Calculated properties

With r2SCAN meta-GGA, we obtain for rhombohedral Ir₃Se₈ (space group R3̄) a mean atomic volume of 20 Å³ per atom.
With DFT (PBE), we obtain for rhombohedral Nb₃Rh₁₇ (space group R3̄m) a ΔEf of -0.3 eV/atom.
Calculations on BN: monolayer hexagonal BN with 3 C added and 2 N removed, structure 34c524 with our DFT code (PBEsol) yield an E − E_start of -4.31 eV.
Calculations on orthorhombic Li₄In₂O₅ (space group Cmmm) with r2SCAN meta-GGA yield a ΔEf of -1.9 eV/atom.
With HSE06+D3, we obtain for orthorhombic Pb₂LaO₃I (space group Pmma) a calculated lowest direct bandgap of 3.62 eV, a theoretical density of 8.15 g cm⁻³ and a ΔE vs. competing phases of 23 meV/atom.
Calculations on Si, doped with 10^19.65 cm⁻³ Ga and 10^16 cm⁻³ P, grown at 1100 °C with 10^−4 bar of hydrogen, annealed at 600 °C with VASP (PBEsol) yield a log₁₀ of the hole density in cm⁻³ of 19.65, an acceptor ionization energy EA of 0.0362 eV, a log10 of the solubility limit in cm⁻³ of 20.22 and a thermodynamic supersaturation of -0.195 eV.
With DD-r²SCANH with spin-orbit coupling, we obtain for SrPbTi2O6 (space group R3) an offset of the lowest direct gap above the band gap computed with DD-r²SCANH of 0.20 eV.
Calculations on rhombohedral In₄SnGe₃O₁₄ (space group R3̄m) with r2SCAN meta-GGA yield a calculated lowest direct bandgap of 1.91 eV.